With r2SCAN, we obtain for cobalt monoaluminide (CoAl) in Pm-3m (under (123)[-1-11] shear, all other stress components relaxed) (remark: this method missed its lab check) a theoretical shear strength at the first true-stress peak of 14.4 GPa and a theoretical shear strength normalised by the shear modulus of 0.115. Calculations on beryllium selenide (BeSe) in F-43m (under (111)[11-2] shear, all other stress components relaxed) with PBEsol (remark: the same calculation in r2SCAN missed its lab check; another distortion may set in much earlier) yield a theoretical shear strength at the first true-stress peak of 8.78 GPa. Calculations on zinc telluride (ZnTe) in F-43m (under (111)[-1-12] shear, all other stress components relaxed) with r2SCAN (remark: this method missed its lab check) yield a theoretical shear strength at the first true-stress peak of 6.63 GPa and a theoretical shear strength normalised by the shear modulus of 0.331. With r2SCAN, we obtain for titania (TiO2) in P4_2/mnm (rutile-type structure, shear on (010) along [001], other stresses relaxed) (remark: this method missed its lab check; in r2SCAN an instability sets in before the peak) a theoretical shear strength at the first true-stress peak of 29.5 GPa and a theoretical shear strength normalised by the shear modulus of 0.230. Calculations on Ru in P63/mmc (in shear on (10-11) along [-12-10], other stresses relaxed) with RPBE (remark: the same calculation in r2SCAN missed its lab check; in r2SCAN an instability sets in before the peak) yield a theoretical shear strength at the first true-stress peak of 23.4 GPa.